Calculated properties

| formula | space group | case | theory | remark | result |
|---|---|---|---|---|---|
| diamond cubic Si | Fd-3m | Sb on Si's site next to interstitial F, in its lowest form at each charge | HSE06 | the pair may not be bound | (0/+2) CTL above the VBM 0.20 eV; linear pressure coefficient of ε(+2/0) − E$_{VBM}$ -21 meV/GPa; ∂(E$_{CBM}$ − ε(+2/0))/∂P 3 meV/GPa |
| alpha-quartz SiO$_2$ | - | phosphorus-for-silicon substitution (P$_{Si}$), total magnetic moment 1 μB for q = 0 and 0 μB for q = -1, metastable configuration at q = -1 | HSE06 | one charge is never the lowest (negative U) | acceptor ionization energy (−1/0) 5.65 eV; (−1/0) CTL below the CBM 2.18 eV |
| polar orthorhombic ZrO$_2$ | - | sodium-for-zirconium substitution (Na$_{Zr}$) | r²SCAN with HSE06 band edges | the host's gap may be too narrow; the carriers probably lie mostly on the host's atoms | acceptor ionization energy (−1/0) 1.06 eV; (−1/0) CTL below the CBM 4.44 eV; (−3/−1) CTL above the VBM 1.40 eV; (−3/−1) CTL below the CBM 4.10 eV |
| β-Si$_3$N$_4$ | - | iron-for-silicon substitution (Fe$_{Si}$) | DD-RSH-CAM | less sure for a partly filled d or f shell; this method missed its lab check | acceptor ionization energy (−1/0) 1.37 eV; (−1/0) CTL below the CBM 5.51 eV; (−2/−1) CTL above the VBM 4.66 eV; (−2/−1) CTL below the CBM 2.23 eV |